Calculated properties

* rhombohedral Ni12O13 [R-3], double counting: following, bands: r2scan, kelvin: 600: r2SCAN+DMFT at 600 K, paramagnetic, with an assumed rate for phonons resistivity at 600 K by DMFT 336 μΩ cm, Seebeck coefficient at 600 K by DMFT 50 μV/K
* half-Heusler BiNiY, temperature: 300, bands: hse06, carriers: holes, doping: 19: strained cells' stresses (r2SCAN) longitudinal modulus, as AMSET was given it 160 GPa
* β-InSe: AMSET without the carriers' screening of phonons (r2SCAN's bands fitted to HSE06's, with spin-orbit coupling) share of polar phonons in the pure crystal's scattering of holes at 600 K 90 %, ratio of the best axis's peak power factor with holes at 600 K by AMSET to the worst axis's at that doping 4.7, peak power factor with holes at 600 K by AMSET along the best axis 16.8 μW/(cm K²), conductivity with 10¹⁹ holes per cm³ at 600 K by AMSET 47 S/cm, mobility with 10¹⁹ holes per cm³ at 600 K by AMSET 30 cm²/(V s)
* trigonal Sr2Cs2SbAsO6 [P-3]: r²SCAN shear modulus 19 GPa, Young's modulus 48 GPa
* CsPdTe [Pnma]: PBEsol formation energy -0.7 eV per atom
* cubic PbAg6Br8 [Fm-3m]: r2SCAN+rVV10 volume 25 Å³ per atom
* orthorhombic CuSbTe2 [Cmc21]: r2SCAN+rVV10 density 6.21 g/cm³, energy above competing phases 51 meV/atom, cohesive energy 3.04 eV/atom
* rhombohedral IrRu3Sb9Te3 [R3], (4-3-11) slab: r²SCAN (remark: may be polar) surface energy 1.0 J/m²
* monoclinic Zn2Mg5LiRbTe8 [Cm]: HSEsol computed least direct gap 2.64 eV, computed band gap with spin-orbit coupling 2.38 eV, density 3.54 g/cm³, energy above competing phases 72 meV/atom
* orthorhombic BeB2 [Cmcm]: linear response in r2SCAN electron-phonon coupling λ 0.22
* monoclinic V2O4F [C2/m]: r2SCAN+U+rVV10 shear modulus 24 GPa, Young's modulus 61 GPa
* hexagonal W3Zn2O8 [P63mc]: Meep, on r2SCAN with the gap of HSE06 efficiency of a flat lens's zone at 633 nm 63 %
* monoclinic Ga2ScCu3O6 [C2/m]: r2SCAN+U volume 12 Å³ per atom
* monoclinic Co3FeW2Ti2CaNaAs6 [Pm]: r²SCAN formation energy -0.6 eV per atom
* CoGeTe [P21/c]: r2SCAN+rVV10 density 8.09 g/cm³, energy above competing phases 1 meV/atom, cohesive energy 4.01 eV/atom
* delafossite AlCuO2 [R-3m]: r2SCANh formation energy -2.3 eV per atom